Computed values

| crystal | system | theory | remark | result |
|---|---|---|---|---|
| isolated neutral Mg–V atom pair | lowest electronic state found, relative to the separated-atom limit | scalar-relativistic r2SCAN | not checked against measurements; r2SCAN's free V atom has a configuration that isn't the lowest in CCSD(T) | interaction energy (1.4 Å apart) 12.79 eV; interaction energy (1.5 Å apart) 8.844 eV; interaction energy (1.6 Å apart) 6.179 eV; interaction energy (1.8 Å apart) 3.011 eV; interaction energy (2 Å apart) 1.385 eV; interaction energy (2.2 Å apart) 0.370 eV |
| isolated neutral Cl–Re atom pair | lowest electronic state found, relative to the separated-atom limit | scalar-relativistic Hartree-Fock | not checked against measurements; lacks spin-orbit coupling, which matters here | interaction energy (1.6 Å apart) 9.122 eV; interaction energy (1.8 Å apart) 2.289 eV; interaction energy (2 Å apart) -1.134 eV |
| isolated neutral B–Mn atom pair | lowest electronic state found, relative to the separated-atom limit | scalar-relativistic r2SCAN | not checked against measurements | interaction energy (0.1 Å apart) 9058.5 eV; interaction energy (0.125 Å apart) 6341.7 eV; interaction energy (0.15 Å apart) 4652.9 eV; interaction energy (0.2 Å apart) 2703.6 eV; interaction energy (0.25 Å apart) 1674.2 eV; interaction energy (0.3 Å apart) 1093.4 eV |
| an isolated pair of neutral B and Y atoms | lowest electronic state found, relative to the separate atoms | scalar-relativistic LDA | not checked against measurements | interaction energy (0.4 Å apart) 834.1 eV; interaction energy (0.45 Å apart) 604.0 eV; interaction energy (0.5 Å apart) 447.7 eV; interaction energy (0.6 Å apart) 261.4 eV; interaction energy (0.7 Å apart) 160.1 eV; interaction energy (0.8 Å apart) 98.40 eV |
| an isolated pair of neutral Nb and Ru atoms | lowest electronic state found, relative to the separate atoms | scalar-relativistic ωB97M-V | not checked against measurements | interaction energy (0.3 Å apart) 10707.8 eV; interaction energy (0.35 Å apart) 7302.5 eV; interaction energy (0.4 Å apart) 5154.3 eV; interaction energy (0.45 Å apart) 3615.1 eV; interaction energy (0.5 Å apart) 2610.7 eV; interaction energy (0.6 Å apart) 1474.2 eV |
| isolated neutral Sb–Hf atom pair | lowest electronic state found, relative to the separated-atom limit | scalar-relativistic MP2 | not checked against measurements; lacks spin-orbit coupling, which matters here | interaction energy (1.8 Å apart) 8.383 eV; interaction energy (2 Å apart) 1.466 eV; interaction energy (2.2 Å apart) -1.543 eV; interaction energy (2.4 Å apart) -2.186 eV |
| isolated neutral Ca–Tl atom pair | lowest electronic state found, relative to the separated-atom limit | scalar-relativistic ωB97M-V | not checked against measurements; lacks spin-orbit coupling, which matters here | interaction energy (1.6 Å apart) 20.34 eV; interaction energy (1.8 Å apart) 10.35 eV; interaction energy (2 Å apart) 5.262 eV; interaction energy (2.2 Å apart) 2.627 eV; interaction energy (2.4 Å apart) 1.306 eV; interaction energy (2.6 Å apart) 0.496 eV |
| isolated neutral He–Cs atom pair | lowest electronic state found, relative to the separated-atom limit | scalar-relativistic PBE0 | not checked against measurements | interaction energy (2.4 Å apart) 0.389 eV; interaction energy (2.6 Å apart) 0.227 eV; interaction energy (2.8 Å apart) 0.145 eV; interaction energy (3 Å apart) 0.100 eV; interaction energy (3.25 Å apart) 0.068 eV; interaction energy (3.5 Å apart) 0.049 eV |
| isolated neutral Sc–Te atom pair | lowest electronic state found, relative to the separated-atom limit | scalar-relativistic MP2 | not checked against measurements | interaction energy (1.2 Å apart) 80.53 eV; interaction energy (1.3 Å apart) 54.26 eV; interaction energy (1.4 Å apart) 36.62 eV; interaction energy (1.5 Å apart) 24.61 eV; interaction energy (1.6 Å apart) 15.96 eV; interaction energy (1.8 Å apart) 5.219 eV |
| isolated neutral S–Y atom pair | lowest electronic state found, relative to the separated-atom limit | scalar-relativistic LDA | not checked against measurements | interaction energy (0.5 Å apart) 1195.3 eV; interaction energy (0.6 Å apart) 677.8 eV; interaction energy (0.7 Å apart) 420.3 eV; interaction energy (0.8 Å apart) 273.9 eV; interaction energy (0.9 Å apart) 179.8 eV; interaction energy (1 Å apart) 116.6 eV |
| isolated neutral Br–Ir atom pair | lowest electronic state found, relative to the separated-atom limit | scalar-relativistic CCSD(T) | not checked against measurements | interaction energy (0.5 Å apart) 3177.7 eV; interaction energy (0.6 Å apart) 1663.5 eV; interaction energy (0.7 Å apart) 940.2 eV; interaction energy (0.8 Å apart) 563.8 eV; interaction energy (0.9 Å apart) 348.4 eV; interaction energy (1 Å apart) 217.4 eV |
| isolated neutral Cu–La atom pair | lowest electronic state found, relative to the separated-atom limit | scalar-relativistic Hartree-Fock | not checked against measurements | interaction energy (1.3 Å apart) 41.94 eV; interaction energy (1.4 Å apart) 27.69 eV; interaction energy (1.5 Å apart) 18.46 eV; interaction energy (1.6 Å apart) 12.47 eV; interaction energy (1.8 Å apart) 6.037 eV; interaction energy (2 Å apart) 3.196 eV |
| isolated neutral He–Ba atom pair | lowest electronic state found, relative to the separated-atom limit | scalar-relativistic CCSD(T) | not checked against measurements | interaction energy (0.35 Å apart) 673.8 eV; interaction energy (0.4 Å apart) 490.1 eV; interaction energy (0.45 Å apart) 368.5 eV; interaction energy (0.5 Å apart) 283.4 eV; interaction energy (0.6 Å apart) 173.6 eV; interaction energy (0.7 Å apart) 109.1 eV |
| an isolated pair of neutral N and Pt atoms | lowest electronic state found, relative to the separate atoms | scalar-relativistic Hartree-Fock | not checked against measurements; lacks spin-orbit coupling, which matters here | interaction energy (0.8 Å apart) 143.5 eV; interaction energy (0.9 Å apart) 82.13 eV; interaction energy (1 Å apart) 47.41 eV; interaction energy (1.1 Å apart) 27.22 eV; interaction energy (1.2 Å apart) 15.26 eV; interaction energy (1.3 Å apart) 8.261 eV |
| an isolated pair of neutral H and K atoms | lowest electronic state found, relative to the separate atoms | scalar-relativistic r2SCAN | not checked against measurements | interaction energy (1.2 Å apart) 3.758 eV; interaction energy (1.3 Å apart) 2.255 eV; interaction energy (1.4 Å apart) 1.100 eV; interaction energy (1.5 Å apart) 0.216 eV; interaction energy (1.6 Å apart) -0.450 eV; interaction energy (1.8 Å apart) -1.294 eV |
| isolated neutral Sc–Pb atom pair | lowest electronic state found, relative to the separated-atom limit | scalar-relativistic Hartree-Fock | not checked against measurements | interaction energy (0.7 Å apart) 769.6 eV; interaction energy (0.8 Å apart) 467.9 eV; interaction energy (0.9 Å apart) 298.2 eV |